Q: What does rev-vdW-DF2//r2SCAN+rVV10 give for the reaction SiH2Cl* → SiH2* + Cl* (decomposition of an adsorbed fragment; the group's Cl moves to a surface Ge atom that is three or more bonds from its site, and its Si atom bonds to a surface Ge atom that is two bonds from its site) at the two atoms of one dimer (Ge-SiH2Cl and Ge-Cl) on otherwise clean Ge(001)-2×1 with its in-plane lattice constant strained by +1.5% (2.64 nm² supercell) (remark: not checked against measurements; a state with two lone dangling bonds may have a lower, spin-polarized form)?
A: The reaction energy is 0.62 eV.

Task: estimate the r2SCAN molecular dynamics result for the recoil ejection of Cl from the surface of initially bare Ru(0001), then modified (added Cl: 15.9 per nm²) (kick along the outward normal to the Cl atom, which has 1 Cl-Ru bond to the surface and is outermost, 0.76 nm² cell at 0 K, one trajectory after a recoil of 3.496 eV).
Answer: restoring force on Cl at 174.78 fs 0.14 eV/Å

Task: estimate the r2SCAN-D4/SMD//B3LYP-D4 result for the aqueous oxidation of the Si-Si bond of SiH(SiH3)F-SiH3 (a cluster model of silicon) by H2O2 with NH3 (3 further explicit waters, etchant at 1 mol/L, its parts already together, multistep oxidation) (remark: this method missed its lab check).
Answer: free energy of the pre-reaction complex with respect to the isolated reactants at 25 °C 19.0 kJ mol⁻¹, ΔG(INT) vs. separated reactants (adduct, 25 °C) 0.1 kJ mol⁻¹, Gibbs free energy change from the free reactants to the second transition state (Si–O bond forms as the Si–Si and O–O bonds break, with 2 hydrogen transfers) at 25 °C -3.6 kJ mol⁻¹ and Gibbs free energy of the product complex relative to the separated reactants at 25 °C -508.1 kJ mol⁻¹

Task: estimate the HSE06 result for a Ru-on-Al substitution (RuAl) in AlN (charge state -2, 3 unpaired electrons).
Answer: on-site IFC of Ru (softest axis) 7.8 eV/Å², intermediate principal value of the onsite force-constant tensor Φ_ii of the ruthenium atom 7.8 eV/Å² and on-site spring constant k_max of ruthenium in the direction of greatest stiffness 11.3 eV/Å²

Task: estimate the r²SCAN result for an O atom (bonded to 4 In; 3.55 Å from the defect) (the lower in coupling of 2 such) at interstitial H (charge +1; as a hydroxyl; nearest metals In at 2.4 Å, In at 2.4 Å, In at 2.8 Å, In at 2.9 Å and In at 2.9 Å) in amorphous oxide of In and Ga in the atomic ratio 3:1 (remark: such values missed their lab check; a learned potential made the glass).
Answer: NQCC C_Q for ¹⁷O -1.72 MHz and EFG asymmetry parameter η 0.56

Task: estimate the rev-vdW-DF2//r2SCAN+rVV10 result for the reaction O-H* + SiH(NMe2)3 → O-SiH(NMe2)2* + HNMe2 (first ligand exchange) on chlorinated α-Al2O3(0001), with 5.1 terminal Cl and 5.1 bridging OH per nm² (1.37 nm² supercell) (remark: not checked against measurements).
Answer: adsorption energy prior to reaction, negative for binding -0.40 eV, net reaction energy including product desorption, from separated reactants to separated products 1.07 eV, reaction energy from separated reactants to separated products, best site found -0.03 eV, reaction energy from separated reactants to adsorbed products, before desorption 0.68 eV and energy required to desorb the gaseous product 0.39 eV

Q: What does r²SCAN give for a Ga atom (bonded to 4 O; 3.16 Å from the defect) at an O vacancy (charge 0; the missing O was bonded to 2 Ga; nearest metals Ga at 1.7 Å, Ga at 1.7 Å, Zn at 2.7 Å, Ga at 2.9 Å and Zn at 3.1 Å) in amorphous In-Ga-Zn oxide (In:Ga:Zn = 1:4:1) (remark: not checked against measurements; a learned potential made the glass; with the core hole its sign may differ)?
A: The Ga 1s XPS binding energy shift (initial-state approximation) referenced to the mean of all Ga sites in the defect-free film is 0.59 eV and the ΔE_B(Ga 1s, initial state) with respect to the same site in the defect-free cell is -0.10 eV.

Task: estimate the HSE06 result for the S-Sn pair (SO–SnHf) in m-HfO2 (S = 1/2 center of charge -1 and roughly C1 symmetry, on the O site coordinated by 3 Hf at 2.08 Å on average) (remark: this charge is never the stable one).
Answer: summed spin population Σρ(Hf) 0.10 electrons, summed spin population Σρ(O) 0.39 electrons, summed spin population Σρ(S) 0.15 electrons and summed spin population Σρ(Sn) 0.35 electrons

Task: estimate the RPBE result for diffusion of the pair of substitutional Mo and a vacancy on Si sites along the Σ11 (113)[1-10] symmetric tilt grain boundary in fluorite NiSi2 (remark: not checked against measurements; not relaxed in its magnetic state).
Answer: excess migration barrier over bulk for the easiest direction -0.62 eV and migration barrier in the easiest direction minus the bulk's, plus the segregation energy -1.00 eV

Q: What does r2SCAN+rVV10 give for zinc blende AlN with Sr on 16.7% of the cation sites and Ti on 16.7% of the cation sites (stress-free, one quasi-random Al32Sr8Ti8N48 cell) (remark: not checked against measurements)?
A: The a lattice parameter is 4.587 Å.

Task: estimate the LAK on r2SCAN geometries result for an O atom (bonded to 2 In, 1 Ga and 1 Zn; 2.68 Å from the defect) at an O vacancy (charge 0; the missing O was bonded to 3 In and 1 Ga; nearest metals In at 1.5 Å, Ga at 1.8 Å, In at 2.3 Å, In at 2.4 Å and Zn at 3.0 Å) in amorphous indium gallium zinc oxide with an atomic ratio of In:Ga:Zn = 3:1:2 (remark: such values missed their lab check; a learned potential made the glass; it may ionize in a larger cell).
Answer: NQCC C_Q for ¹⁷O -4.14 MHz

Task: estimate the r2SCAN+rVV10//rev-vdW-DF2 result for the elementary step SiH2I2* → SiH2I* + I* on Mo3Si(110) (Si termination) with N(CH3)2 pre-adsorbed at 3.7 per nm² (supercell area of 1.35 nm²) (remark: the same calculation in rev-vdW-DF2 missed its lab check on clean surfaces' barriers; the layer rearranges into a higher form than its reference, and a lower one may exist; the search may have missed a lower arrangement of the layer; any barrier to entering the layer is left out).
Answer: transition-state energy relative to the gas-phase reactant -1.42 eV

Q: What does r2SCAN on r2SCAN+rVV10 geometries give for the reaction Si-H + H2S → Si-SH + H2 of one molecule with one Si-H bond in hydrogenated amorphous silicon carbide (SiC:H) with 42% H (modelled as Si40C44H60) (mean over 3 typical bonds) (remark: the same calculation in r2SCAN+rVV10 missed its lab check on reaction energies; the glass is a bond-switching model)?
A: The E(reacted glass) + E(gas-phase by-product) − E(pristine glass) − E(gas-phase reactant) is 0.65 eV.

Task: estimate the r2SCAN on HSE06 geometries result for the Si-Y pair (SiHf–YHf) in tetragonal HfSiO4 (No. 141) (charge -2, spin 1/2, about C1 symmetry, nucleus: Si with 3 O at 1.70 to 1.75 Å, part of the defect and with the most spin) (remark: the isotropic part lacks core polarization).
Answer: ²⁹Si isotropic hyperfine coupling constant -2439 MHz and b(²⁹Si) (A∥ = a + 2b) -53.3 MHz

Q: What does r2SCAN ΔSCF give for a Zn atom (neighbours O at 1.91, 1.92, 2.11 and 2.13 Å; nearest metal Ga at 2.88 Å; 3.93 Å from the defect) at an O vacancy (charge +2; the missing O was bonded to 1 In, 1 Ga and 2 Zn; nearest metals Zn at 2.2 Å, Ga at 2.3 Å, Zn at 2.4 Å, In at 2.6 Å and Zn at 3.4 Å) in amorphous In-Ga-Zn oxide (In:Ga:Zn = 2:1:3) (remark: not checked against measurements; a learned potential made the glass; without the cell's charged background, about 0.2 eV higher per unit of positive charge)?
A: The ΔE_B(Zn 2p) with respect to the pristine-film Zn average is 0.10 eV.

Q: What does ωB97M-V/SMD//B3LYP-D4 with 12 explicit outer waters give for the aqueous equilibrium [As(C2O4)(OH)(H2O)] ⇌ [As(C2O4)(OH)2]⁻ + H⁺ (ligand, in any protonation state: oxalate) (remark: this method missed its lab check; the method's mean absolute error on like measurements is 1.6 log units)?
A: The pKa (25 °C) is -2.2 and the standard reaction Gibbs energy at 25 °C is -12.3 kJ mol⁻¹.